Calculated properties

## free-standing (112) slab of tetragonal (P42/nmc) Hf0.5Zr0.5O2 with 8 cation layers, orientation referred to a 3.6 Å × 3.6 Å × 5.2 Å cell, cation planes alternately Hf and Zr, peroxide formed by adding 3 O per 37 Å² to each face
r²SCAN+rVV10 results
remark: not checked against measurements; it may have no barrier to the lower form; only metastable
layer-averaged cation Bader charge (cation layer 7, numbered from the side with the higher vacuum level): 2.65 e
layer-averaged cation Bader charge (cation layer 8, numbered from the side with the higher vacuum level): 2.63 e